Calculated properties

Calculations on In2Sc3N5 (No. 12) with SevenNet-l3i5 (machine-learned potential) (remark: without LO-TO splitting) yield a maximum zone-center phonon frequency (no LO-TO splitting) of 546 cm⁻¹.

Calculations on AlIn2As2Sb (No. 156) with MACE-MPA-0 (machine-learned potential) (remark: without LO-TO splitting) yield a maximum zone-center phonon frequency (no LO-TO splitting) of 330 cm⁻¹.

Calculations on Zn3Cd2S3Te2 (No. 160) with PBEsol (remark: without LO-TO splitting) yield a maximum zone-center phonon frequency (no LO-TO splitting) of 322 cm⁻¹.

Calculations on Ga3SeS2 (No. 12) with PBE+D3(BJ) (remark: without LO-TO splitting) yield a maximum zone-center phonon frequency (no LO-TO splitting) of 353 cm⁻¹.

Calculations on MgLu (P-6m2) with PET-MAD-S 1.6 (machine-learned potential) (remark: without LO-TO splitting) yield a maximum zone-center phonon frequency (no LO-TO splitting) of 215 cm⁻¹.

With PET-OMat-S (machine-learned potential), we obtain for Fe2CoNi (I-4m2) (remark: without LO-TO splitting) a maximum zone-center phonon frequency (no LO-TO splitting) of 296 cm⁻¹.

With PBEsol, we obtain for LiAg2 (P2/m) (remark: without LO-TO splitting) a maximum zone-center phonon frequency (no LO-TO splitting) of 349 cm⁻¹.

Calculations on Ta2TiSi6 (No. 21) with PBE (remark: without LO-TO splitting) yield a maximum zone-center phonon frequency (no LO-TO splitting) of 406 cm⁻¹.

Calculations on NiRuGeSi (No. 4) with PBEsol (remark: without LO-TO splitting) yield a maximum zone-center phonon frequency (no LO-TO splitting) of 376 cm⁻¹.

Calculations on CoRh (No. 194) with PBEsol (remark: without LO-TO splitting) yield a maximum zone-center phonon frequency (no LO-TO splitting) of 273 cm⁻¹.

With r²SCAN+rVV10, we obtain for Pb3S2Se (No. 71) (remark: without LO-TO splitting) a maximum zone-center phonon frequency (no LO-TO splitting) of 207 cm⁻¹.

With PET-OMAD-S (machine-learned potential), we obtain for Zn2CdSSe2 (No. 8) (remark: without LO-TO splitting) a maximum zone-center phonon frequency (no LO-TO splitting) of 299 cm⁻¹.

With SevenNet-0 (machine-learned potential), we obtain for Al2Ni2Co (No. 44) (remark: doubtful: it relaxed to a cell whose proportions differ from the given one's by over 8%; without LO-TO splitting) a maximum zone-center phonon frequency (no LO-TO splitting) of 405 cm⁻¹.

Calculations on Au4ZrLu (No. 12) with PBE (remark: without LO-TO splitting) yield a maximum zone-center phonon frequency (no LO-TO splitting) of 176 cm⁻¹.

Calculations on Hf5CN4 (No. 87) with PET-OMAD-S (machine-learned potential) (remark: without LO-TO splitting) yield a maximum zone-center phonon frequency (no LO-TO splitting) of 630 cm⁻¹.

With LDA, we obtain for CoOsSb4 (No. 10) (remark: without LO-TO splitting) a maximum zone-center phonon frequency (no LO-TO splitting) of 260 cm⁻¹.